Simulation summary

HSE06 ΔSCF on r2SCAN geometries predicts that a Ga atom (with a share of the trapped electrons; neighbours O at 1.86, 1.90 and 1.96 Å; nearest metal In at 2.72 Å; 3.88 Å from the defect) at interstitial H (charge -1; as a hydroxyl; nearest metals Zn at 2.4 Å, In at 2.5 Å, In at 2.5 Å, In at 2.6 Å and In at 2.9 Å) in amorphous In-Ga-Zn oxide (In:Ga:Zn = 2:3:1) (remark: not checked against measurements; a learned potential made the glass; metals trap two of the electrons, and in HSE06 such forms are almost never as stable as charge +1; includes a lasting rearrangement of the glass; without the cell's charged background, about 0.2 eV higher per unit of positive charge) has a ΔBE(Ga 2p) relative to the Ga mean in the defect-free film of -0.88 eV. r2SCAN ΔSCF predicts that nitrogen incorporated on the arsenic sublattice complexed with silicon incorporated on the gallium sublattice in GaAs (charge -1, atom: Ga with 1 N at 1.96 Å and 3 As at 2.44 to 2.54 Å, 2.0 Å from the defect) (remark: such values missed their lab check, which had only other elements; one k-point can split like atoms by about 0.3 eV) has a Ga 2p core-level binding energy shift from the defect-free crystal of -0.10 eV, an initial-state contribution to the Ga 2p core-level shift relative to the perfect crystal of -0.24 eV and a final-state contribution to the Ga 2p core-level shift relative to the perfect crystal of 0.14 eV. HSE06 ΔSCF on r2SCAN geometries gives a Ga atom (with a share of the trapped electrons; neighbours O at 1.89, 1.93 and 1.96 Å; nearest metal In at 2.83 Å; 1.55 Å from the defect) at an O vacancy (charge 0; the missing O was bonded to 1 In, 2 Ga and 1 Zn; nearest metals Ga at 1.5 Å, In at 1.9 Å, Zn at 2.0 Å, Ga at 2.4 Å and In at 3.2 Å) in amorphous In-Ga-Zn oxide (In:Ga:Zn = 2:1:3) (remark: not checked against measurements; a learned potential made the glass) a ΔBE(Ga 2p) relative to the Ga mean in the defect-free film of -0.54 eV. LAK ΔSCF on r2SCAN geometries gives a Ga atom (neighbours O at 1.88, 1.89, 2.08 and 2.22 Å; H at 1.54 Å; nearest metal Zn at 2.90 Å; 1.54 Å from the defect) at interstitial H (charge -1; as H on metal; nearest metals Ga at 1.5 Å, Zn at 2.3 Å, Ga at 2.5 Å, Ga at 2.9 Å and Zn at 3.0 Å) in amorphous InGaZnO$_{4}$ (remark: not checked against measurements; a learned potential made the glass; the structure isn't a minimum in HSE06; usually not the lowest form at this charge; without the cell's charged background, about 0.2 eV higher per unit of positive charge) a ΔBE(Ga 2p) relative to the Ga mean in the defect-free film of -0.20 eV.